[r²SCAN+DMFT on the frontier bands at 600 K, paramagnetic] RhNa2O3 [C2/m], bands: r2scan, kelvin: 600: persistent local magnetic moment along one axis in the paramagnetic state (frontier-band DMFT) = 1 μ_B